[PBE0-D3(BJ)] gaseous [SnBr4]2: Sn-Br distance (centre to ligand) = 2.446 Å, intrinsic atomic orbital charge on the central Sn = 1.02 e, Bader charge on the central Sn = 1.76 e, distance between the two central atoms = 5.209 Å